Computed values

1. trigonal Mg2Sr2Li2O5 in P-3m1: DFT-PBE (remark: doubtful) hole effective mass mh* harmonically averaged over directions 0.996 mₑ